the (110) orthorhombic Fe₂PtNi surface (space group Pmmm) (8.5 Å thin film) was studied in PBEsol, where its surface formation energy equals 2.2 J/m².

Selenium substituting for antimony in hexagonal NaSnSb (space group P6₃mc) (substituted fraction x = 1/8) was studied in PBEsol, where its calculated energy gap between occupied and unoccupied states equals 0.000 eV.

Mg2SiGeP4 (space group I-4) was studied in PBEsol, where its reciprocal of the direction-averaged inverse hole effective mass equals 0.335 m0, its polycrystalline shear modulus in the Voigt-Reuss-Hill approximation equals 31.10 GPa, its aggregate Young's modulus Y (VRH) equals 81.58 GPa, its maximum zone-centre vibrational frequency of the computational cell equals 468.8 cm^-1, its ΔH_mix relative to MgSiP₂ (I4̄2d) and MgGeP₂ (I4̄2d) equals -0.447 meV/atom and its ν_VRH equals 0.312.

A neutral Sb vacancy (site 2 of 3) in a sheet of Sb3GaSe4Te2 (20-atom cell) was studied in LDA (remark: doubtful), where its work function φ equals 5.3 eV.

Within HSE06@PBE, an ultrathin sheet of rhombohedral InGaSe₂ (space group R3m) (2 monolayers) is found to have a calculated lowest direct band-gap energy E_dir of 1.724 eV.

Within PBEsol, monoclinic Mg₄Ni₃ (space group C2/m) is found to have an atomic volume of 16 Å^3/atom.

Within rVV10, a neutral Ga vacancy (site 4 of 4) in Ga4TeSe3 (space group P3m1) (32-atom cell, from the pure elements) is found to have an E_f of 2.2 eV.

Within MACE-MPA-0+D3(BJ) (machine-learned potential), α-trimagnesium dibismuthide is found to have an atomic volume of 28 Å^3/atom.

Within HSE06, the (110) tetragonal hafnium titanate surface (space group I4₁md) (4.7 Å thin film) is found to have a calculated energy band gap of 5.5 eV. In experiments on HfTiO4 (orthorhombic, Pbcn), the optical gap is 3.42 eV (nanostructure, nanocrystalline sputtered film, allowed indirect transition, optical transmission).

Within HSE06, rhombohedral Ga₄AlP₅ (space group R3m) is found to have a calculated energy band gap of 2.3 eV.

Within PBEsol, neutral hydrogen in an interstitial position in trigonal Ge₃C (space group P3m1) (36-site supercell) is found to have a maximum atomic displacement in the host lattice of 0.627 Å.

the (100) Cu2Sb-type manganese aluminum germanide surface (7.7 Å thin film) was studied in PBEsol, where its D(E) averaged from about 0.2 eV below to about 0.2 eV above E_F equals 0.642 states/eV per atom, its spin polarization near the Fermi level equals -10.12 % and its maximum atom-resolved spin moment equals 2.592 μB.